At the MACE-MPA-0 (machine-learned potential) level, TaRhNiMn (space group I$\bar{4}$m2) (remark: not the ground state) shows a modulus of rigidity (Hill average) of 76.70 GPa, a VRH-averaged elastic modulus E of 201.4 GPa, a single-crystal elastic constant C11 of 221.0 GPa, a single-crystal elastic constant C12 of 128.8 GPa, a single-crystal elastic constant C13 of 165.0 GPa and a single-crystal elastic constant C33 of 300.9 GPa.

At the MACE-MPA-0 (machine-learned potential) level, K₂SeSO₈ (space group P1) shows a modulus of rigidity (Hill average) of 7.55 GPa, a VRH-averaged elastic modulus E of 19.76 GPa, a maximum zone-centre phonon frequency ω$_{max}$ of the modelled cell of 1169 cm-1, a mixing enthalpy with respect to P$\bar{1}$ KSO$_{4}$ and P$\bar{1}$ KSeO$_{4}$ of 2.159 meV/atom, a Poisson's ratio (Voigt–Reuss–Hill average) of 0.309 and a polycrystalline longitudinal sound velocity of 3.307 km s⁻¹.

At the PBEsol level, Hg$_{2}$Zn$_{2}$S$_{3}$Se (space group R3m) shows a modulus of rigidity (Hill average) of 21.49 GPa, a VRH-averaged elastic modulus E of 58.01 GPa, a single-crystal elastic constant C11 of 94.63 GPa, a single-crystal elastic constant C12 of 46.55 GPa and a single-crystal elastic constant C13 of 45.70 GPa.

According to rVV10, ordered P$_{2}$Se$_{0.25}$S$_{0.75}$ (space group P1) has a modulus of rigidity (Hill average) of 16.81 GPa, a VRH-averaged elastic modulus E of 41.03 GPa, a maximum zone-centre phonon frequency ω$_{max}$ of the modelled cell of 493.4 cm-1, a mixing enthalpy with respect to C2/m P$_{2}$Se and C2/m P$_{2}$S of 0.332 meV/atom and a Poisson's ratio (Voigt–Reuss–Hill average) of 0.220.

At the PBEsol level, Mg$_{2}$ZnN$_{2}$ (space group C2/m) shows a modulus of rigidity (Hill average) of 41.99 GPa, a VRH-averaged elastic modulus E of 109.4 GPa, a Poisson's ratio (Voigt–Reuss–Hill average) of 0.303, a polycrystalline longitudinal sound velocity of 6.448 km s⁻¹ and a transverse acoustic velocity v$_{T}$ in polycrystalline form of 3.427 km s⁻¹.

At the PET-OMAD-S+D3(BJ) (machine-learned potential) level, GeHfO4 (space group P21/c) shows a modulus of rigidity (Hill average) of 112.0 GPa, a VRH-averaged elastic modulus E of 288.6 GPa, a Poisson's ratio (Voigt–Reuss–Hill average) of 0.288, a polycrystalline longitudinal sound velocity of 6.793 km s⁻¹, a transverse acoustic velocity v$_{T}$ in polycrystalline form of 3.705 km s⁻¹ and an elastic Debye temperature θ$_{D}$ of 558.5 K.

According to PET-OMAD-S (machine-learned potential), Mg$_{2}$Cd$_{3}$S$_{2}$Se$_{3}$ (space group R3m) has a modulus of rigidity (Hill average) of 14.65 GPa, a VRH-averaged elastic modulus E of 40.20 GPa, a single-crystal elastic constant C11 of 76.65 GPa, a single-crystal elastic constant C12 of 43.11 GPa, a single-crystal elastic constant C13 of 37.09 GPa and a single-crystal elastic constant C33 of 82.01 GPa.

At the PET-MAD-S 1.6 (machine-learned potential) level, Zn2SnTe3Se (space group Cm) shows a modulus of rigidity (Hill average) of 20.33 GPa, a VRH-averaged elastic modulus E of 51.25 GPa, a maximum zone-centre phonon frequency ω$_{max}$ of the modelled cell of 206.2 cm-1, a mixing enthalpy with respect to P$\bar{4}$2m Zn$_{2}$SnSe$_{4}$ and P$\bar{4}$2m Zn$_{2}$SnTe$_{4}$ of 8.734 meV/atom, a Poisson's ratio (Voigt–Reuss–Hill average) of 0.260 and a polycrystalline longitudinal sound velocity of 3.375 km s⁻¹.